Simulation summary

harmonic transition-state theory on RPBE//rev-vdW-DF2 predicts that the reaction Al(CH3)I* → Al(CH3)* + I* on Al-terminated γ-TiAl(110) has a log10 of the forward rate coefficient in s⁻¹ at 200 °C of 12.0, a log10 of the forward rate coefficient in s⁻¹ at 300 °C of 12.1, a log10 of the forward rate coefficient in s⁻¹ at 400 °C of 12.1 and a 300 °C reverse rate constant per site at unit coverages, log10(k/s⁻¹) of 11.2.
HISS predicts that the N_O defect in a-In-Zn-O (In/Zn = 5/1) (remark: a learned potential made the glass; not checked against measurements, and a related check on crystals missed; the sites that gave a value needn't be typical) has an RMS deviation of the O vacancy filling reaction energy from its site average (source ½N2, q = +2 unfilled and -1 filled, electron chemical potential at the CBM) of 0.65 eV and an RMS deviation of the O vacancy filling reaction energy from its site average (source ½N2, q = 0 unfilled and -1 filled, electron chemical potential at the CBM) of 0.90 eV.
ωB97M-V//r²SCAN+rVV10 predicts that octafluorocyclobutane adsorbed on hydroxylated wurtzite ZnO(10-10), with 3.0 terminal OH, 3.0 bridging OH and 3.0 H2O per nm² (coverage 0.75 per nm², intact) (remark: not checked against measurements) has an electronic adsorption energy ΔE_ads, exothermic negative of -0.51 eV.
B3LYP-D4/C-PCM with 12 explicit outer waters gives the neutral complex [CaCl(OH)(H2O)4] in water (octahedral, singlet) (remark: a species may have a lower form) an average bond distance r(Ca–Cl) of 2.766 Å, an average Ca–OH bond length of 2.293 Å, a ⟨r(Ca–OH2)⟩ of 2.418 Å, a number of solute–H···OH₂ hydrogen bonds to the outer waters of 8 and a n_HB accepted from outer-shell waters of 6.
r²SCAN+rVV10 predicts that the etch step (*O)3SiF + HF(g) → (*O)2SiF2 + *OH (HF breaking the Si-O back bond, with a neighbouring group of the surface as the proton's relay) on amorphous SiO2 surface with an OH density of 4.1 nm⁻² (at a site where one Si atom starts bonded to F at 1.59, O at 1.60, O at 1.63, O at 1.63 Å, 1.45 nm² cell) (remark: this method missed its lab check on barriers; one patch of a glass that a learned potential made; one site of one small amorphous model; the reference surface relaxed to a lower form; the surface is metastable, as it has a lower form) has a reaction barrier with respect to the adsorbed reactant of 1.66 eV, an E_TS relative to the separated reactants of 0.96 eV and an E_a,rev of 2.46 eV.
r2SCAN predicts that Mg at the Σ9 (221)[1-10] symmetric tilt grain boundary in fcc Cu (substituting for Cu, 2.61 solute atoms per nm²) has a shortest Mg-Cu contact of 2.43 Å, a Bader charge on the magnesium solute of 1.59 e and an additional expansion perpendicular to the boundary plane vs. the clean boundary of 0.07 Å.
optB88-vdW//r²SCAN+rVV10 predicts that the reaction Mo(PhEt)2 → C16H19Mo* + H* (by C-H scission; Mo(PhEt)2 = bis(ethylbenzene)molybdenum) at a full inhibitor layer of butanal (bound by butanal → C4H7O* + ½ H2; 5.9 per nm²), less one molecule per cell, on bare Mo(110) surface (1.54 nm² cell) (remark: not checked against measurements) has an apparent activation energy relative to the separated reactants of 1.12 eV, an energy barrier with respect to the adsorbed state of 2.00 eV, a ΔE_TS = E_TS(with inhibitor) − E_TS(without inhibitor), best site on each surface of 3.98 eV and a reaction energy from the separated reactants to the adsorbed products of 0.32 eV.
LAK on r²SCAN geometries predicts that an O atom (bonded to 2 In and 1 Ga; 2.99 Å from the defect) at an O vacancy (charge 0; the missing O was bonded to 2 In and 2 Zn; nearest metals In at 1.5 Å, Zn at 2.3 Å, In at 2.3 Å, Zn at 3.3 Å and Ga at 3.4 Å) in InGaZnO4 in a low-density amorphous state at 5.24 g/cm³ (remark: such values missed their lab check; a learned potential made the glass) has a ¹⁷O quadrupole coupling C_Q (eQV_zz/h) of 4.95 MHz.
PBEsol on HSE06 geometries gives Fe incorporated on the In sublattice (Fe_In) in c-In2O3 (charge +1, spin 2, on the In site with 6 O at a mean 2.19 Å, about C2 symmetry, nucleus: O with 1 Fe at 2.03 Å and 3 In at 2.17 to 2.24 Å, 2.03 Å from the atom with the most spin, mean of 2 alike) a ¹⁷O isotropic hyperfine coupling constant of -3.18 MHz, a ¹⁷O dipolar hyperfine coupling T (A∥ = a_iso + 2T) of 0.23 MHz, a ¹⁷O quadrupole coupling constant of -2.30 MHz and a spin-up minus spin-down electron count in the atom's Voronoi cell of 0.019 electrons.
PBE0-D3(BJ)//ωB97X-D3(BJ) predicts that the gas-phase dissociative ionization e⁻ + Ir(EtCp)(CO) → Ir(CO) + EtCp⁺ + 2 e⁻ (remark: not checked against measurements; a ground state's spin is unsure) has a 0 K thermochemical threshold energy of 11.06 eV.
r²SCAN+rVV10 predicts that ZrO2 (polar orthorhombic Pca2₁) doped with Ca on 3.12% of the cation sublattice and charge-balanced by vacancies on 1.56% of O sites ((001) film at +2% biaxial strain, one quasi-random Zr31CaO63 cell, single domain, axis 1 the long one and 3 along the polarization as counted from fluorite) (remark: not checked against measurements) has an effective piezoelectric coefficient d33,f of a clamped film along the film normal of -6.21 pm/V.
PBE0-D3(BJ)//ωB97X-D3(BJ) predicts that the gas-phase dissociative ionization e⁻ + GaMe(NHtBu) → Ga(NHtBu) + CH3⁺ + 2 e⁻ (remark: not checked against measurements) has a 0 K thermochemical threshold energy of 11.15 eV.